DFT results

orthorhombic N2SiZn (+1% biaxial strain in the (010) plane) was studied in DFT (PBE), where its ΔE vs. the undeformed cell equals 2.524 meV atom⁻¹ and its mean in-plane stress σ∥ (positive = tensile) equals 3.866 GPa.
TaRuRhCo intermetallic (space group Pmmm) (-3% uniaxial strain along [010]) was studied in DFT (PBEsol), where its d_max from Ta to its first coordination shell equals 2.699 Å and its ⟨ε⊥⟩ equals 1.103 %.
CCuNTe (space group R3m) was studied in MACE-MPA-0 (machine-learned potential), where its lowest q = 0 optical phonon frequency ν_opt (minus sign if imaginary) equals 69.58 cm-1.
NbWMo3 intermetallic (space group Fmm2) (+2% biaxial strain in the (001) plane, other dimensions held) was studied in r2SCAN meta-GGA, where its density of states within about 0.2 eV of the Fermi energy equals 0.479 states/eV per atom.
Within PET-OMat-S (machine-learned potential), ordered AlP0.6As0.4 (space group R3m) is found to have a volume per atom of 21.9 Å3/atom.
Within SevenNet-l3i5 (machine-learned potential), the zinc zirconium oxide ZnZrO3 (space group R3c) is found to have a lowest q = 0 optical phonon frequency ν_opt (minus sign if imaginary) of 60.32 cm-1.
Experiment gives SrTiO3 (cubic perovskite) a smallest direct gap of 3.75 eV (Γ-Γ). Within HSE06 hybrid DFT, the strontium titanium oxide SrTiO3 (space group Amm2) is found to have a calculated minimum direct band gap of 3.849 eV.
the yttrium scandium aluminum nitride YSc2AlN4 (space group P2/m) (-4.5% uniaxial strain along [010], other dimensions held) was studied in DFT (PBEsol), where its calculated VBM–CBM gap equals 0.00 eV.
Within DFT (PBE), the gallium aluminum nitride Ga2AlN3 (space group P3m1) (+0.5% biaxial strain in the (0001) plane) is found to have an electron effective mass of 0.21 m_0.
TaZrTe4 (space group P2/m) was studied in r2SCAN+rVV10, where its average Zr-site bond length (6 nearest neighbors) equals 2.879 Å.
Within DFT (PBEsol), the iron aluminum silicide Fe3AlSi (space group Pm-3m) is found to have a second-order elastic constant C11 of 345.7 GPa, a second-order elastic constant C12 of 14.65 GPa, a second-order elastic constant C44 of -2.38 GPa and a largest local magnetic moment (spin contribution) of 1.688 μ_B.
Within EAM (force field), Co2AlPb2 intermetallic (space group P-3m1) (+1% biaxial strain in the (0001) plane) is found to have a ΔE vs. the undeformed cell of 0.912 meV atom⁻¹ and a mean in-plane stress σ∥ (positive = tensile) of 0.667 GPa.
A free-standing 2D crystal of SSeSn was studied in DFT-LDA (remark: doubtful: the gap is so narrow that the bands may be crossed or inverted), where its calculated minimum direct band gap equals 0.514 eV.
Within DFT (PBE), the magnesium nickel oxide MgNiO2 (space group P3m1) (remark: doubtful) is found to have an electron effective mass of 2.60 m_0.
cubic Br3CaCs was studied in DFT (PBE) (remark: without LO-TO splitting), where its highest Γ-point phonon frequency equals 182 cm-1.
In experiments on Ge3N4 (P63/m), a = 8.032, c = 3.078 Å (β). In experiments on Ge3N4 (phase not stated), the density is 5.2 g/cm³. Within DFT (PBEsol), β-Ge3N4 (space group P63/m) is found to have a lattice parameter along the a axis of 8.057 Å, a lattice constant c of 3.085 Å, a mass density of 5.246 g/cm3, a mean nearest-neighbour (NN) spacing of 1.837 Å, a shortest center-to-vertex distance in the N coordination polyhedron of 1.835 Å and a d_max from N to its first coordination shell of 1.850 Å.
Zn2SSe (space group P-4m2) was studied in PET-OMat-S+D3(BJ) (machine-learned potential), where its relative energy E_rel (reference: P3m1 structure) equals -6.32 meV atom⁻¹.
the potassium titanium manganese oxide K2Ti2MnO7 (space group P21212) was studied in PBE+U, where its ΔHf equals -2.67 eV per atom.
β-BH4Na (space group P42/nmc) (started as P42/nmc) was studied in DFT (PBE), where its calculated VBM–CBM gap equals 6.24 eV.
As2BGa (space group R3m) was studied in HSE06@PBE, where its calculated minimum direct band gap equals 0.841 eV.
SnSi7 (space group Cm) (+4.5% uniaxial strain along [100]) was studied in GFN1-xTB (tight binding) (remark: doubtful: the gap is so narrow that the bands may be crossed or inverted), where its calculated minimum direct band gap equals 0.165 eV.
As measured, unstrained F3KMn (perovskite, Pm-3m) has an ordered moment of 5.1 μB (for Mn, neutron diffraction). Within DFT (PBEsol), cubic perovskite F3KMn (space group Pm-3m) (-2% biaxial strain in the (001) plane) is found to have a largest local magnetic moment (spin contribution) of 4.353 μ_B, a ΔE vs. the undeformed cell of 6.024 meV atom⁻¹ and a mean in-plane stress σ∥ (positive = tensile) of -3.074 GPa.
MgLiBi intermetallic (space group F-43m) was studied in DFT (PBE), where its density of states within about 0.2 eV of the Fermi energy equals 0.250 states/eV per atom, its Hill shear modulus equals 16.69 GPa, its isotropic Young's modulus in the Voigt–Reuss–Hill (VRH) scheme equals 42.85 GPa, its second-order elastic constant C11 equals 46.82 GPa, its second-order elastic constant C12 equals 26.09 GPa and its second-order elastic constant C44 equals 22.98 GPa.
Within r2SCAN meta-GGA, LaSbSc2O6 (space group R32) is found to have a calculated minimum direct band gap of 1.343 eV.